First-principles data

[vdW-DF-cx] Na₅InSe₄ (P2₁/m, #11): CBM effective mass = 0.23 m0
[mBJ] SrPbZrTiO₆ (Pmm2, #25) (remark: doubtful): CBM effective mass = 1.03 m0
[PBE+D3(BJ)] PbTiCl₆ (R3, #146), sheet, 2-layer: CBM effective mass = 4.93 m0
[r²SCAN] GaAl₅Sb₅As (Pmm2, #25): CBM effective mass = 0.17 m0
[optB88-vdW] WMoSSe₃ (Cm, #8), sheet, 2-layer: CBM effective mass = 0.51 m0
[DFT-LDA] Al₅GaP₂As₃Sb (Cm, #8): CBM effective mass = 0.31 m0
[revTPSS] MgSn₅O₆ (Pm, #6), sheet, 2-layer: CBM effective mass = 0.58 m0
[PBE+D3(BJ)] WMoS₂Se₂ (Cm, #8) (remark: doubtful): CBM effective mass = 0.59 m0